Computed values

Calculations on S at the coincidence interface of Ru(0001) with O-terminated α-quartz SiO2(0001) (one solute atom per 0.82 nm², matched at 13:4 surface cells, rotated by 13.9°, SiO2 strained by -0.9% and -0.9%) with r2SCAN meta-GGA (remark: not checked against measurements; an idealized interface, with no sites tried inside the SiO2) yield a ΔE_seg for the most stable segregation site, bulk Ru substitutional reference (negative = attractive) of -2.63 eV.
Calculations on Hf solute at the (11-22)[1-100] symmetrical tilt grain boundary in hcp Ru (one impurity atom per 0.95 nm²) with r2SCAN meta-GGA (remark: this method missed its lab check) yield a ΔE_seg for the most stable segregation site, bulk Ru substitutional reference (negative = attractive) of -0.54 eV.
Calculations on Cl at the coincidence-site interface formed by Ru(0001) and WC-structure TaN(0001) with N termination (solute on an Ru site 1.0 Å from the interface, one per 1.01 nm², 16:13 cell match, 13.9° rotation, TaN strain 2.2% and 2.2%) with r2SCAN meta-GGA (remark: not checked against measurements; an idealized interface, with no sites tried inside the TaN) yield an energy of the segregated solute minus that of the solute on a substitutional site in bulk Ru of -0.74 eV.
With r2SCAN meta-GGA, we obtain for nickel segregated at the Ru(0001)∥TiN(001) coincidence interface (substituting on the most compressed Ru site, one solute atom per 1.01 nm², matched at 16:11 surface cells, rotated by 4.3°, TiN strained by 3.1% and -0.2%) (remark: not checked against measurements; an idealized interface, with no sites tried inside the TiN) an energy of the segregated solute minus that of the solute on a substitutional site in bulk Ru of -0.37 eV.